Calculated properties

According to hybrid DFT (HSE06), MgY2Au in P4/mmm has a lowest Γ-point phonon frequency excluding acoustic modes (imaginary reported as negative) of 72.88 cm-1.